Simulation summary

Li6WO6 (space group R-3), on the lattice of Li6UO6 by PBEsol (remark: without LO-TO splitting) → highest Γ-point phonon frequency 734 cm⁻¹
LaOs2Hg2C (space group P4/mmm) by PET-OMAD-S (machine-learned potential) (remark: without LO-TO splitting) → highest Γ-point phonon frequency 501 cm⁻¹
RbNa2Bi (space group Cmcm) by MACE-MPA-0 (machine-learned potential) (remark: without LO-TO splitting) → highest Γ-point phonon frequency 159 cm⁻¹
C2Cl16Si6 (space group P-1) by HSE06+D3(BJ) (remark: without LO-TO splitting) → highest Γ-point phonon frequency 892 cm⁻¹